Simulation summary

(100) Ca1 Mg2 S5 Sn2 surface in I4/mmm, 4.0 Å slab by PET-MAD-S 1.6 (machine-learned potential) → surface formation energy 0.35 J/m²
(100) As1 Ba1 Cu2 P1 surface in I4mm, 4.1 Å slab by PBEsol → surface formation energy 0.79 J/m²
PtNiGe in I-4m2, (100) surface, 3.9 Å film by PBEsol (remark: doubtful: it includes the strain energy of another functional's geometry) → surface formation energy 1.70 J/m²
RuCoAl4 in R-3m, (11-20) surface, 4.1 Å film by PBEsol (remark: doubtful: it includes the strain energy of another functional's geometry) → surface formation energy 1.62 J/m²
HgSn3 in P63/mmc, (0001) surface, 5.5 Å film by PET-OMAD-S (machine-learned potential) → surface formation energy 0.31 J/m²
(10-10) Ag1 Li1 surface in R-3m, 4.2 Å slab by PET-OMAD-S (machine-learned potential) → surface formation energy 0.86 J/m²
(010) Ag1 Al1 Cu1 surface in Imm2, 4.8 Å slab by PET-OMat-S (machine-learned potential) → surface formation energy 1.23 J/m²
NbVN2 in P-6m2, (11-20) surface, 7.2 Å film by PET-OMat-S (machine-learned potential) → surface formation energy 2.14 J/m²
(110) Al2 Co2 Ti1 surface in I4mm, 4.0 Å slab by PBEsol → surface formation energy 2.14 J/m²
(100) ordered Ta<sub>0.5</sub>Nb<sub>0.5</sub>C surface in C2/m, 11.1 Å slab by PET-OMat-S (machine-learned potential) → surface formation energy 1.17 J/m²
(001) Cl1 Hg2 P3 surface in C2/c, 15.0 Å slab by PBE (remark: doubtful: it includes the strain energy of another functional's geometry) → surface formation energy 0.61 J/m²
(100) Pd1 Pt1 Si1 surface in I-4m2, 12.1 Å slab by r2SCAN (remark: doubtful) → surface formation energy 1.34 J/m²
(100) Ge2 Re1 surface in C2/m, 12.0 Å slab by r2SCAN+D3(BJ) (remark: doubtful: it includes the strain energy of another functional's geometry) → surface formation energy 2.01 J/m²
(001) Si1 Yb1 surface in Cmcm, 9.6 Å slab by r2SCAN+rVV10 (remark: doubtful: it includes the strain energy of another functional's geometry) → surface formation energy 1.12 J/m²
(010) Hf1 Mo1 surface in Cmmm, 9.8 Å slab by PBE → surface formation energy 1.59 J/m²
(11-20) C2 Ge1 Pb3 surface in P3m1, 5.9 Å slab by MACE-MPA-0 (machine-learned potential) → surface formation energy -0.26 J/m²